First-principles data

r2SCAN+rVV10//rev-vdW-DF2 predicts that the reaction N2* → 2 N* on Hf/N-terminated HfN(100) (remark: not checked against measurements; the program warned about an electronic state) has a Δ_rE for separately adsorbed species of 0.79 eV.